Computed values

amorphous InGaZnO4 of low density (5.53 g/cm³), O atom (neighbours Ga at 1.83 Å (which has 4 O), In at 2.03 Å (6 O), In at 2.13 Å (5 O); 3.92 Å from the defect) at interstitial H (charge -1; as H on metal; nearest metals Ga at 1.5 Å, Ga at 2.5 Å, Ga at 2.6 Å, Zn at 3.2 Å and Ga at 3.4 Å) by r²SCAN (remark: not checked against measurements; a learned potential made the glass; usually not the lowest form at this charge; includes a lasting rearrangement of the glass; without the cell's charged background, about 0.2 eV higher per unit of positive charge; with the core hole its sign may differ) => initial-state O 1s binding-energy shift (relative to its element's mean in the defect-free film) -0.28 eV, initial-state O 1s binding-energy shift (relative to the same atom without the defect) -1.15 eV